crystal	space group	system	method	remark	result
Sc3SiSb	I4/mmm	-	r2SCAN	-	V/N 22.4 A^3/atom
Mg5Ni2ZnSb2Te4	R3m	-	r2SCAN	-	V/N 22.8 A^3/atom
GaHf3N2	P6_3/mmc, hexagonal	(20-21) slab	r2SCAN	-	surface formation energy 1.85 J/m2
Ti2MoReRh2C3	R3m	-	r2SCAN	-	formation enthalpy -0.48 eV/atom
CuIr2Pt2	P-3m1, trigonal	-	LDA	-	theoretical E_gap 0.00 eV
Ge3LaSc	P6_3/mmc, hexagonal	-	PBEsol	-	bulk modulus 82 GPa
Ba2NiNbO6	P63/mmc	-	r²SCAN+U	the crystal is unstable	energy cost of O2 loss 1.73 eV per molecule
HgSe7Sn3	R-3, rhombohedral	-	r²SCAN+rVV10	-	magnetization M 0.00 Bohr magnetons per atom
Ba2KPd2	P6_3/mmc, hexagonal	ISPIN = 1	r2SCAN	-	V/N 34.9 A^3/atom
Ca5O24Tc6	C2, monoclinic	-	r2SCAN	-	formation enthalpy -2.14 eV/atom
MnO6Ti2	Pnnm, orthorhombic	-	r²SCAN+U	-	elastic shear modulus 123 GPa; modulus of elasticity 313 GPa
BPd	Cmcm, orthorhombic	(130) slab	r2SCAN	-	WF 4.91 eV
K2O7ThTi2	Cmc2_1, orthorhombic	-	HSE06	-	theoretical Eg (direct) 4.30 eV; theoretical band gap with SOC 4.28 eV
MoNi3O6	R3, rhombohedral	-	r²SCAN+U	-	bulk modulus 172 GPa
BBe2O7PPb	Pc, monoclinic	-	G0W0@r²SCAN (with r²SCAN's spin-orbit coupling added)	-	theoretical G0W0+SOC direct band gap 6.48 eV; lowest direct bandgap relative to the fundamental bandgap (one-shot GW with spin-orbit interaction) 0.45 eV
ordered W0.875Mo0.125	R-3m, rhombohedral	(01-15) slab	r2SCAN	-	surface formation energy 3.81 J/m2